Calculated properties

[HSE06 with spin–orbit coupling] junction between ZnCdSe (62.5% Zn) and MgSSe (43.75% Se), pseudomorphic on Zn0.75Cd0.25Se(001): conduction band offset ΔEc (positive if lower in Zn0.625Cd0.375Se) = 0.878 eV, valence band offset ΔEv (positive if lower in MgS0.5625Se0.4375) = 1.17 eV, calculated Eg(Zn0.625Cd0.375Se) = 1.84 eV, calculated Eg(MgS0.5625Se0.4375) = 3.89 eV
[r2SCAN] Ca2Hf3O8 (C2/m): formation energy per atom = -3.6 eV/atom
[r2SCAN+rVV10] MgO (100) on a 6H SiC (10-10) substrate: shortest film–substrate distance = 1.67 angstrom, interface dipole potential step ΔV = -1.33 eV
[HSE06 with spin–orbit coupling] junction between InAsSb (6.25% Sb) and In0.3125Al0.6875As0.75Sb0.25, pseudomorphic on GaSb(001): conduction band offset ΔEc (positive if lower in InAs0.9375Sb0.0625) = 0.892 eV, valence band offset ΔEv (positive if lower in In0.3125Al0.6875As0.75Sb0.25) = 0.00333 eV, calculated Eg(InAs0.9375Sb0.0625) = 0.208 eV, calculated Eg(In0.3125Al0.6875As0.75Sb0.25) = 1.10 eV
[r2SCAN+rVV10 with HSE06 band edges] Fm-3m SrF2(110) on Fm-3m CsF(100), fit 2: valence band offset ΔEv (positive if lower in CsF) = -1.02 eV, conduction band offset ΔEc (positive if lower in CsF) = 0.709 eV
[r2SCAN+rVV10] Rb2TeCl6 (111) on a CaIn2P2 (0001) substrate: work of separation (WoS) = 0.822 J m-2, shortest film–substrate distance = 2.39 angstrom, interface dipole potential step ΔV = 0.591 eV
[r2SCAN+rVV10] Pm-3m KTaO3(100) on I4/mcm SrS2(112): work of separation (WoS) = 0.813 J m-2, shortest film–substrate distance = 2.35 angstrom, interface dipole potential step ΔV = -1.20 eV
[r2SCAN+rVV10] KMgF3 (100) on a CaZrO3 (010) substrate: work of separation (WoS) = 1.97 J m-2, shortest film–substrate distance = 1.96 angstrom, interface dipole potential step ΔV = 0.138 eV